Computed values

[PBEsol ΔSCF on r2SCAN+rVV10 geometries] clean Ru(0001) surface, surface Ru atom (bonded to H and 9 Ru; level with the adsorbate-free surface's top heavy atom; one of 2 alike) beside reacted PhSH (split into C6H5S (on Ru) and H (on Ru)), at a coverage of 0.99/nm² (remark: its lab check passed, but had no case like this; other products may be lower): Ru 3d5/2 core-level binding energy relative to EF (calibrated against one experimental peak) = 279.61 eV, binding energy offset of the ruthenium 3d5/2 photoemission peak from the substrate's own peak = -0.38 eV
[RPBE ΔSCF on r2SCAN+rVV10 geometries] clean RuAl(110) slab, surface Ru atom (bonded to H, 6 Al and 4 Ru, and to C of the adsorbate; 0.2 Å above the adsorbate-free surface's top heavy atom; one of 2 alike) beside reacted CoCp2 (split into C10H8Co (on Ru) and 2 × H (on Ru)), at a coverage of 1.00/nm² (remark: its lab check passed, but had no case like this; its calibration, in a metal, may not carry over; other products may be lower): Ru 3d5/2 core-level binding energy relative to EF (calibrated against one experimental peak) = 279.13 eV